With GGA-PBEsol, we obtain for GeSi2O6 (C2) (-0.75% [001] uniaxial strain) an electron effective mass of 0.53 electron masses.